Crystal & Case & Theory & Remark & σ of the initial-state C 1s core-level shifts over atoms [eV] \\
\hline
SiO2/4H-SiC(1-100) interface & mean line of the regular C atoms inside the 4H-SiC in a stack & PBEsol on HSE06 geometries & one small model of the interface & 0.06 \\